Simulation summary

1. the first intermediate in the aqueous cleavage of the Ge-Cl bond of Ge(OH)3-Cl by acid hydrolysis with H3O⁺, 3 further explicit waters, etchant at 1 mol/L, associative path; at this point: adduct: ωB97M-V/SMD//B3LYP-D4 WBI(Ge–Cl_leaving) 0.70, q$_{IAO}$(central Ge) 1.61 e, IAO-derived partial atomic charge on the Cl being displaced -0.45 e
2. second transition state in the aqueous cleavage of the Ge-Cl bond of Ge(OH)3-Cl by HF, 3 further explicit waters, etchant at 1 mol/L, associative path; at this point: H transfer: ωB97M-V/SMD//B3LYP-D4 WBI(Ge–Cl_leaving) 0.80, q$_{IAO}$(central Ge) 1.63 e, IAO-derived partial atomic charge on the Cl being displaced -0.38 e
3. first transition state in the aqueous cleavage of the Ge-Cl bond of Ge(OH)3-Cl by H3PO4, 3 further explicit waters, etchant at 1 mol/L, associative path; at this point: Ge-O forms: ωB97M-V/SMD//B3LYP-D4 WBI(Ge–Cl_leaving) 0.84, q$_{IAO}$(central Ge) 1.61 e, IAO-derived partial atomic charge on the Cl being displaced -0.36 e, bond order (Wiberg) of the nascent Ge–O bond 0.10